- hexagonal TaGeC2(10-10) surface (space group P6_3mc), 8.4 Å thin film: PBE mean density of states in a window of roughly ±0.2 eV centred on EF 0.301 states/eV per atom